Computed values

With r2SCAN meta-GGA, we obtain for the Ti2GaC MAX phase (10-10) surface (P63/mmc) a work function of 3.96 eV.
With r2SCAN meta-GGA, we obtain for LaAgAl2 (R-3m) a net moment of 0.00 μB/atom.
Calculations on orthorhombic ZrTaSi (Pnma) with r2SCAN meta-GGA yield an elongation of the equilibrium shape of 1.02, a flatness of the equilibrium shape of 1.05, a share of the equilibrium shape on its main form of face of 25 %, a mean surface energy of the equilibrium shape of 2.40 J/m², a formation energy of a 5 nm particle of -0.445 eV per atom and a sphericity of the equilibrium shape of 0.96.
Calculations on Sr3Al2O6 (I4/mmm) with G₀W₀@r2SCAN (with r2SCAN's spin-orbit coupling added) yield a calculated excess of the least direct gap over the band gap by G0W0 with spin-orbit coupling of 0.20 eV.
Calculations on orthorhombic Co2As2O5 (Pccn) with r2SCAN+U yield a volume of 12.0 Å³/atom.
With RPBE, we obtain for the tetragonal CaIrAl4Si2 (102) surface (P4/mmm) (remark: on (102), next to Al and Si, at a higher saddle than the lowest, with the bond at 1.31 Å) a transition-state energy for splitting N2 in RPBE of 1.955 eV.
Calculations on the hexagonal Ti3V2Ge3 (10-10) surface (P63/mcm) with r2SCAN+rVV10 yield a work function of 4.91 eV.
Calculations on monoclinic ZrNb4 (C2/m) with r2SCAN meta-GGA yield a net moment of 0.00 μB/atom.
With r2SCAN+rVV10, we obtain for MgBe2P2 (P-3m1) a density of 2.44 g/cm³, an energy above competing phases of -89 meV/atom and a cohesive energy of 3.92 eV/atom.
With optB86b-vdW, we obtain for HfW2O8 (C2/m) a density of 6.93 g/cm³ and an energy above competing phases of 54 meV/atom.
Calculations on KBiW2O8 (C2/c) with HSE06 hybrid DFT yield a calculated least direct gap of 4.09 eV, a calculated band gap with spin-orbit coupling of 3.62 eV, a density of 7.42 g/cm³ and an energy above competing phases of -8 meV/atom. Experiment gives it a density of 7.51 g/cm³ (single crystal, calculated from the unit cell, X-ray density).
Calculations on tetragonal SrAg9Zn2 (I41/amd) with DFT (PBEsol) yield a volume of 18.4 Å³/atom.